First-principles data

Sr2In (space group P31m) by HSE → electronic DOS in a window of about ±0.4 eV centered on the Fermi energy 0.691 states/eV per atom
Y2MnCuC (space group P4/mmm), neutral Cu-on-Mn antisite, 30-atom cell by r²SCAN (remark: not the ground state) → electronic DOS in a window of about ±0.4 eV centered on the Fermi energy 0.518 states/eV per atom, spin polarization near the Fermi level -2.81 %, M_tot per cell 13.03 Bohr magnetons, maximum local spin moment 3.081 Bohr magnetons
Ti2Mo2S5Se3 (space group P3m1), neutral S vacancy (site 4 of 5), 36-atom cell by GFN1-xTB (tight binding) (remark: doubtful: it relaxed to a cell whose proportions differ from the given one's by over 8%) → electronic DOS in a window of about ±0.4 eV centered on the Fermi energy 0.603 states/eV per atom
W3B4 (space group Immm) by BEEF-vdW → electronic DOS in a window of about ±0.4 eV centered on the Fermi energy 0.361 states/eV per atom